RPBE run on CuPt-ordered In2AsSb (R3m), (11-20) surface, 8.9 Å film finished: electron affinity = 3.8 eV
r²SCAN run on Tl4V2O7(10-10) (P-3m1, #164), film 5.3 angstroms in thickness finished: electron affinity = 3.2 eV
optB88-vdW run on orthorhombic MoO3, two-dimensional crystal, thickness 1 layer finished: electron affinity = 7.0 eV [experimental value: MoO3 (Pnma): electron affinity 6.4 eV]
GGA-PBEsol run on ordered Mg0.5Cd0.25Zn0.25O(1 1 0) (P4mm, #99), film 4.4 angstroms in thickness finished: electron affinity = 3.6 eV
GGA-PBE run on chalcopyrite AgGaS2 (I-42d), (110) surface, 8.2 Å film finished: electron affinity = 4.4 eV
GGA-PBE run on CrS2(1 1 0) (I-42d, #122), film 5.4 angstroms in thickness finished: electron affinity = 5.7 eV
r2SCAN+D3(BJ) run on BiSbTe3 (Cm, #8), two-dimensional crystal, 2L (remark: doubtful) finished: electron affinity = 3.9 eV
r²SCAN run on ordered Ga0.4Al0.6P0.2Sb0.8(11-20) (R3m, #160), film 8.5 angstroms in thickness finished: electron affinity = 4.0 eV
SCAN run on MoSSe (P-3m1), sheet, 3 layers (remark: doubtful) finished: electron affinity = 3.9 eV
GGA-PBEsol run on In2PSb (R3m), (11-20) surface, 6.6 Å film finished: electron affinity = 4.6 eV
RPBE run on ordered CdSe0.5S0.5(1 0 0) (Pmn21, #31), film 6.4 angstroms in thickness finished: electron affinity = 3.9 eV
LDA run on Li2ScBiS4 (C2/m), (010) surface, 7.6 Å film finished: electron affinity = 3.3 eV
GGA-PBEsol run on CdHgZnTe3(11-20) (P3m1, #156), film 6.7 angstroms in thickness finished: electron affinity = 3.8 eV
optB86b-vdW run on InS (P63/mmc, #194), two-dimensional crystal, 2L finished: electron affinity = 4.9 eV
LDA run on MgO, (10-10) film, about 14 Å thick finished: electron affinity = 3.0 eV
revPBE run on KYS2 (R-3m), (11-20) surface, 8.1 Å film finished: electron affinity = 2.0 eV
HSE06@PBE run on scheelite-type ZrGeO4(0 0 1), film 7.9 angstroms in thickness finished: electron affinity = 3.0 eV
HSE06 run on PbSb2Te4 (R-3m, #166), two-dimensional crystal, 2L finished: electron affinity = 4.3 eV
LDA run on Na3AsSe4(1 0 0) (P-421c, #114), film 18.6 angstroms in thickness finished: electron affinity = 5.0 eV
PBEsol+D3(BJ) run on beta-Si3N4(0001) (P63/m, #176), film 7.3 angstroms in thickness finished: electron affinity = 3.9 eV [experimental value: Si3N4 (amorphous): electron affinity 2.1 eV]
r2SCAN+rVV10 run on ordered Sn0.25Ge0.75(11-20) (R3m, #160), H-terminated 4.2 Å slab finished: electron affinity = 3.1 eV
HSE06 run on PbSnSSe(11-20) (R3m, #160), film 4.2 angstroms in thickness finished: electron affinity = 3.2 eV
GGA-PBE run on SrHfO3 (Pnma), (001) surface, 11.5 Å film finished: electron affinity = 2.0 eV
GGA-PBEsol run on InAlO3 (R3m), (11-20) surface, 9.7 Å film finished: electron affinity = 4.4 eV
GGA-PBE run on SnSiGe2 (C2/m), (100) surface, 13.7 Å film, hydrogen-capped finished: electron affinity = 4.3 eV
rev-vdW-DF2 run on γ-Y2Si2O7(0 1 0) (P21/c, #14), film 10.8 angstroms in thickness finished: electron affinity = 2.6 eV
HSE06 run on CrBr2Cl, two-dimensional crystal finished: electron affinity = 4.4 eV
GGA-PBEsol run on ordered Hg0.5Zn0.5S(11-20) (R3m, #160), film 4.0 angstroms in thickness finished: electron affinity = 4.0 eV
RPBE+D3 run on 4H-SiC(10-10), H-terminated 5.3 Å slab finished: electron affinity = 1.8 eV
HSEsol run on Zn2PBr (R3m), sheet, 4 layers (remark: doubtful) finished: electron affinity = 4.1 eV
GGA-PBE run on ZrSnS4 (Imma), (110) surface, 10.2 Å film finished: electron affinity = 5.2 eV
GGA-PBE run on BiSb3Se2Te4, two-dimensional crystal finished: electron affinity = 4.4 eV